Simulation summary

gas-phase protolysis ScCp3 + N2H4 → Sc(NH2NH)Cp2 + CpH by PW6B95-D3(BJ)//ωB97X-D3(BJ) (remark: the same calculation in ωB97M-V missed its lab check on activation energies) → transition-state enthalpy at 298 K (relative to the separated reactants, singlet path, step 2 of 2) 13.2 kJ/mol
gas-phase ligand-exchange reaction PtF6 + SiH2Cl2 → PtClF5 + SiH2ClF by r2SCAN-D4//ωB97X-D3(BJ) (remark: not checked against measurements; a lower saddle may exist; strong spin-orbit coupling is left out) → transition-state enthalpy at 298 K (relative to the separated reactants, triplet path, step 2 of 2) 4.8 kJ/mol
gas-phase ligand-exchange reaction NiCl2 + SiH2Cl2 → NiHCl + SiHCl3 by PBE0-D3(BJ)//ωB97X-D3(BJ) (ωB97X-V for some structures) (remark: not checked against measurements) → transition-state enthalpy at 298 K (relative to the separated reactants, triplet path, step 1 of 2) 12.8 kJ/mol
the gas-phase silylation IrCl3 + SiH2Cl2 → Ir(SiHCl2)Cl2 + HCl by PBE0-D3(BJ)//ωB97X-D3(BJ) (remark: not checked against measurements; strong spin-orbit coupling is left out) → transition-state enthalpy at 298 K (relative to the separated reactants, triplet path, step 1 of 2) -99.9 kJ/mol
gas-phase ligand-exchange reaction InCl3 + BBr3 → InBrCl2 + BBr2Cl by r2SCAN-D4//ωB97X-D3(BJ) (remark: not checked against measurements) → transition-state enthalpy at 298 K (relative to the separated reactants, singlet path, step 1 of 2) -21.6 kJ/mol
gas-phase ligand exchange NbH3Cp2 + AlCl3 → NbH3CpCl + AlCpCl2 by PBE0-D3(BJ)//ωB97X-D3(BJ) (remark: not checked against measurements) → transition-state enthalpy at 298 K (relative to the separated reactants, singlet path, step 1 of 2) 63.9 kJ/mol
gas-phase reaction between MoOCl3 and BCl3 yielding the addition product Mo(BCl2O)Cl4 by ωB97M-V//ωB97X-D3(BJ) (remark: not checked against measurements) → transition-state enthalpy at 298 K (relative to the separated reactants, doublet path, step 2 of 2) -11.4 kJ/mol
gas-phase ligand exchange Rh(acac)(cod) + BCl3 → Rh(cod)Cl + BCl2OC(CH3)(CHC(CH3)(O)), acac: acetylacetonate, cod: 1,5-cyclooctadiene by PBE0-D3(BJ)//ωB97X-D3(BJ) (remark: not checked against measurements) → transition-state enthalpy at 298 K (relative to the separated reactants, singlet path, step 2 of 2) -35.7 kJ/mol
protolytic elimination of HF from IrHF5 + H2 to form IrH2F4 in the gas phase by PBE0-D3(BJ)//ωB97X-D3(BJ) (remark: the same calculation in ωB97M-V missed its lab check on activation energies; one step's saddle wasn't found in DFT; a far lower saddle may exist; strong spin-orbit coupling is left out) → transition-state enthalpy at 298 K (relative to the separated reactants, doublet path, step 1 of 2) 156.7 kJ/mol
oxidative addition RhH(PF3)3(g) + SiH4(g) → RhH2(SiH3)(PF3)3(g) by PW6B95-D3(BJ)//ωB97X-D3(BJ) (remark: the same calculation in ωB97M-V missed its lab check on activation energies; a far lower saddle may exist) → transition-state enthalpy at 298 K (relative to the separated reactants, singlet path, step 2 of 2) -34.8 kJ/mol
the gas-phase ligand exchange Hf(CH3O)4 + SiH2Cl2 → Hf(CH3O)3Cl + SiH2ClOCH3 by r2SCAN-D4//ωB97X-D3(BJ) (remark: not checked against measurements) → transition-state enthalpy at 298 K (relative to the separated reactants, singlet path, step 2 of 2) -29.6 kJ/mol
the gas-phase reaction Ru(C2H5)Cp(CO)2 + Si(OH)(OSiH3)3 → Ru(OSi(OSiH3)3)Cp(CO)2 + C2H6, second reactant: a molecular model of a lone silanol; surface modeled: silica by r2SCAN-D4//ωB97X-D3(BJ) (remark: not checked against measurements; a lower saddle may exist) → transition-state enthalpy at 298 K (relative to the separated reactants, singlet path, step 2 of 2) 125.8 kJ/mol